Q: What does PBEsol give for La3CoGa10 (space group Immm, orthorhombic)?
A: The shear modulus of elasticity is 51 GPa and the modulus of elasticity is 126 GPa.

Task: estimate the r²SCAN+rVV10 result for TlNb12Te16 (space group Cm).
Answer: shear modulus of elasticity 41 GPa and modulus of elasticity 102 GPa

Task: estimate the r2SCAN result for ScZrAs2 (space group R-3m, rhombohedral).
Answer: shear modulus of elasticity 66 GPa and modulus of elasticity 165 GPa

Q: What does r²SCAN+D4 give for Pt3Se4 (space group R-3m, rhombohedral)?
A: The shear modulus of elasticity is 34 GPa and the modulus of elasticity is 87 GPa.

Q: What does r²SCAN+U give for Li4AlCr3O8 (space group P2/m)?
A: The shear modulus of elasticity is 94 GPa and the modulus of elasticity is 232 GPa.

Q: What does r²SCAN+rVV10 give for Bi2In2Se5 (space group P-3m1)?
A: The shear modulus of elasticity is 19 GPa and the modulus of elasticity is 50 GPa.

Task: estimate the r2SCAN result for BaMnTeO6 (space group P-31c, trigonal).
Answer: shear modulus of elasticity 47 GPa and modulus of elasticity 122 GPa

Task: estimate the r2SCAN result for defect chalcopyrite ZnIn2Te4.
Answer: shear modulus of elasticity 17 GPa and modulus of elasticity 42 GPa

Task: estimate the r²SCAN+U result for NiPdTeO6 (space group P4_2nm, tetragonal).
Answer: shear modulus of elasticity 76 GPa and modulus of elasticity 202 GPa

Q: What does r²SCAN+rVV10 give for BaB2S4 (space group Cc, monoclinic)?
A: The shear modulus of elasticity is 20 GPa and the modulus of elasticity is 50 GPa.

Q: What does r2SCAN give for Al2GeO5 (space group Cmcm, orthorhombic)?
A: The shear modulus of elasticity is 108 GPa and the modulus of elasticity is 279 GPa.

Task: estimate the r2SCAN result for Mn2Ni5Ge (space group Pbam, orthorhombic).
Answer: shear modulus of elasticity 79 GPa and modulus of elasticity 206 GPa

Task: estimate the r²SCAN+rVV10 result for Nb3Te4S2 (space group C2/m).
Answer: shear modulus of elasticity 25 GPa and modulus of elasticity 62 GPa

Q: What does r2SCAN give for Mg2Hg2OF6 (space group Fd-3m, cubic)?
A: The shear modulus of elasticity is 39 GPa and the modulus of elasticity is 105 GPa.

Q: What does r2SCAN give for V4O7 (space group P-1, triclinic)?
A: The shear modulus of elasticity is 88 GPa and the modulus of elasticity is 232 GPa.

Q: What does r2SCAN give for FePt8 (space group I4/mmm, tetragonal)?
A: The shear modulus of elasticity is 87 GPa and the modulus of elasticity is 236 GPa.

Task: estimate the r²SCAN+rVV10 result for SrSbO2Cl (space group Cmcm, orthorhombic).
Answer: shear modulus of elasticity 31 GPa and modulus of elasticity 80 GPa

Task: estimate the r²SCAN+rVV10 result for HfTeO5 (space group C2/c, monoclinic).
Answer: shear modulus of elasticity 113 GPa and modulus of elasticity 289 GPa

Q: What does r2SCAN give for ordered W0.5Mo0.5Si2 (space group P4/mmm, tetragonal)?
A: The shear modulus of elasticity is 203 GPa and the modulus of elasticity is 469 GPa.

Q: What does r2SCAN give for Cu2ZnGeTe2S2 (space group C2, monoclinic)?
A: The shear modulus of elasticity is 31 GPa and the modulus of elasticity is 80 GPa.

Task: estimate the r2SCAN result for Fe5Si (space group P-3m1, trigonal).
Answer: shear modulus of elasticity 49 GPa and modulus of elasticity 134 GPa

Task: estimate the r2SCAN result for AgZn2O(BO3) (space group P2_1/c, monoclinic).
Answer: shear modulus of elasticity 25 GPa and modulus of elasticity 68 GPa

Task: estimate the r2SCAN result for Zr4CN3 (space group R-3m, rhombohedral).
Answer: shear modulus of elasticity 166 GPa and modulus of elasticity 408 GPa

Q: What does r2SCAN give for Sr2Cu2NpS5 (space group C2/m, monoclinic)?
A: The shear modulus of elasticity is 31 GPa and the modulus of elasticity is 79 GPa.

Q: What does r2SCAN give for Zr8C4N3 (space group C2/m, monoclinic)?
A: The shear modulus of elasticity is 154 GPa and the modulus of elasticity is 374 GPa.

Task: estimate the PBEsol result for NaCd2 (space group P6/mmm, hexagonal).
Answer: shear modulus of elasticity 17 GPa and modulus of elasticity 43 GPa

Task: estimate the r²SCAN+rVV10 result for Sr5Si7 (space group P2_1/m, monoclinic).
Answer: shear modulus of elasticity 34 GPa and modulus of elasticity 82 GPa

Q: What does r²SCAN+U give for Ba4CeMn3O12 (space group R-3m)?
A: The shear modulus of elasticity is 43 GPa and the modulus of elasticity is 116 GPa.

Q: What does r2SCAN give for MnZn2 (space group I4_1/amd, tetragonal)?
A: The shear modulus of elasticity is 50 GPa and the modulus of elasticity is 127 GPa.

Q: What does r2SCAN give for PbDy2Te4 (space group P2/m)?
A: The shear modulus of elasticity is 23 GPa and the modulus of elasticity is 57 GPa.

Q: What does r2SCAN give for YbSe2 (space group P4/nmm, tetragonal)?
A: The shear modulus of elasticity is 29 GPa and the modulus of elasticity is 77 GPa.

Task: estimate the r2SCAN result for LiMgZr (space group P4/nmm, tetragonal).
Answer: shear modulus of elasticity 23 GPa and modulus of elasticity 56 GPa